DFT results

HSE03 gives a 2D sheet of ordered In0.75Ga0.25Se0.625S0.375 (remark: doubtful: it includes the strain energy of another functional's geometry) an enthalpy of mixing from the two-dimensional end members In8Se5S3 and Ga8Se5S3 of the same structure type of 14.35 meV atom⁻¹.